DFT results

Cs2NaTiCl6 [Fm-3m, #225], (110) facet, t_film = 10.9 Å by HSE06 hybrid DFT => magnetic moment 0.10 μB/atom
TiSnSSe3 [P3m1], neutral Sn vacancy (next to 6 Se), 36-atom cell by r²SCAN+D3(BJ) => average outward movement of the atoms coordinating the defect site -0.080 Å, largest atomic shift in the host crystal 0.136 Å
Ga2Al3Sb5 [I-4m2, #119], (100) facet, t_film = 4.3 Å by HSE06 hybrid DFT => computed minimum vertical band gap 1.830 eV
FrNiBr3 [P6_3/mmc, #194], neutral Ni monovacancy, 30 atoms/cell by r2SCAN meta-GGA => total spin magnetic moment of the cell 8 Bohr magnetons, largest single-site spin moment (m_max) 1.523 Bohr magnetons
CaC4O4 [I41/amd], neutral C vacancy (2-fold site), 36-atom cell, from the pure elements by vdW-DF (remark: doubtful: it includes the strain energy of another functional's geometry) => E_form 0.92 eV
Ti3Cu4Si2 [P-62m], neutral Ti-on-Cu antisite (12-fold site), 27-atom cell, from the pure elements by r2SCAN meta-GGA => E_form 0.65 eV
Mn2FeAs [F-43m, #216], neutral Mn monovacancy (next to 4 As and 4 Mn), 32-atom cell, μi = μi(pure element) by r2SCAN meta-GGA (remark: doubtful: the cells may be in different spin or electronic states, so their differences needn't come from the stated change) => E_form -3.59 eV
TaCo4Al5 [P4/mmm] by r2SCAN meta-GGA => density of states N(E) averaged over approximately EF ± 0.2 eV 0.428 states/eV per atom
Ag2VAsO6 [P-1, #2], Nb substituting for vanadium, substituted fraction x = 1/4 by r2SCAN meta-GGA => substitutional energy -1.09 eV
Ba2CaRuO6 [Fm-3m, #225] by r²SCAN+D3(BJ) (remark: not the ground state) => magnetic moment 0.20 μB/atom
HfPt4S4Se6 [Cm, #8] by r²SCAN+D3(BJ) => unit cell dimension a 30.94 Å, cell parameter along the b axis 3.648 Å, lattice parameter c 5.728 Å, crystallographic density Dx 8.022 g/cm^3, mean nearest-neighbour (NN) spacing 2.452 Å, angle β between the conventional lattice vectors a and c 91.61 degrees
MgAuAg3 [Cmcm, #63] by EAM (force field) (remark: doubtful: it relaxed to a cell whose proportions differ from the given one's by over 8%) => Hill shear modulus 23.83 GPa, VRH Young's modulus 65.92 GPa, ν (Hill average) 0.383, polycrystalline longitudinal sound velocity 3.516 km/s, aggregate shear-wave velocity VS 1.530 km/s, Debye temperature from elastic constants 197.1 K
Ru2PtCuAl2 [Cmmm, #65], (010) facet, t_film = 12.6 Å by r²SCAN+D3(BJ)-ATM+SOC => WF 4.93 eV
diamond (C), (111) facet, 6.2 Å layer with hydrogen surface passivation by HSE06 hybrid DFT => computed Eg 3.70 eV; vs experiment: bulk C (diamond II, Fd-3m): band gap = 5.47 eV
Ni2B [I4/mcm, #140], Be substituting for Ni, substituted fraction x = 1/16 by r2SCAN meta-GGA => density of states N(E) averaged over approximately EF ± 0.4 eV 0.556 states/eV per atom
TiMo3N4 [P6_3/mmc, #194], S substituting for N (next to 6 Mo), substituted fraction x = 1/16 by r2SCAN meta-GGA => substitutional energy 1.62 eV
KRb3Ge2I8 [Amm2, #38] by GGA-PBEsol (remark: doubtful: it relaxed to a cell whose proportions differ from the given one's by over 8%) => average electron effective mass 0.13 m_e
Cr6MnFe [P4/mmm, #123], Ni substituting for Fe, substituted fraction x = 1/4 by r2SCAN meta-GGA (remark: doubtful) => ⟨dNN⟩ (dopant site, 8-fold coordination) 2.573 Å
Ti3Re8Al [P3m1, #156] by DFT-LDA => density of states N(E) averaged over approximately EF ± 0.4 eV 0.838 states/eV per atom
LaYPd2In4 [Amm2], (010) surface, 9.1 Å film by HSE06 hybrid DFT (remark: doubtful) => density of states N(E) averaged over approximately EF ± 0.2 eV 0.395 states/eV per atom
Ni3Ge [I4/mmm, #139], (100) facet, t_film = 9.0 Å by rev-vdW-DF2 => WF 4.98 eV
PuH3 [P-3m1, #164], Y substituting for Pu, substituted fraction x = 1/12 by HSE06 hybrid DFT => density of states N(E) averaged over approximately EF ± 0.4 eV 0.014 states/eV per atom, total spin magnetic moment of the cell 5 Bohr magnetons, largest single-site spin moment (m_max) 4.101 Bohr magnetons
Ag2CrO2 [P-3m1, #164], (10-10) facet, t_film = 10.1 Å by HSE12s (remark: doubtful: this k-mesh is coarse for a metal) => WF 5.10 eV
Ta3WRu2 [P4/mmm, #123] by r2SCAN meta-GGA => unit cell dimension a 3.189 Å, lattice parameter c 9.498 Å
Ag2HgGeS2Se2 [Fmm2], (110) surface, 14.4 Å film by r2SCAN meta-GGA => VBM depth below vacuum 6.15 eV
Rb2AsP2 [Fmmm, #69], Sn substituting for As, substituted fraction x = 1/6 by r2SCAN meta-GGA (remark: doubtful: the moment doesn't fit the electron count, so bands are partly filled on this k-mesh) => computed widest DOS gap near the Fermi level EF 0.723 eV, computed energy gap between occupied and unoccupied states 0.000 eV
Mg2Ag5Cu [Pbam, #55], neutral Mg monovacancy, 32 atoms/cell by HSE06 hybrid DFT => density of states N(E) averaged over approximately EF ± 0.4 eV 0.248 states/eV per atom
Sc4FeRh3 [I4/mmm, #139], (100) facet, t_film = 8.9 Å by r2SCAN meta-GGA => density of states N(E) averaged over approximately EF ± 0.2 eV 0.706 states/eV per atom, spin polarization near the Fermi level -17.82 %, largest single-site spin moment (m_max) 2.850 Bohr magnetons
Ir3Pt [I4/mmm, #139] by DFT-LDA => density of states N(E) averaged over approximately EF ± 0.2 eV 1.077 states/eV per atom, average Fermi velocity 4.812 10⁵ m/s
U4Ir4TlIn [P4/m, #83] by r2SCAN meta-GGA => density of states N(E) averaged over approximately EF ± 0.4 eV 1.285 states/eV per atom, spin polarization near the Fermi level 48.80 %, largest single-site spin moment (m_max) 1.821 Bohr magnetons
ScCuSe2 [C2/m, #12], (100) facet, t_film = 12.5 Å by BEEF-vdW => VBM depth below vacuum 5.03 eV
Sc2Pt3CuSi4 [P-4m2], neutral Si-on-Pt antisite (5-fold site), 40-atom cell by r2SCAN meta-GGA => average outward movement of the atoms coordinating the defect site 0.028 Å, largest atomic shift in the host crystal 0.056 Å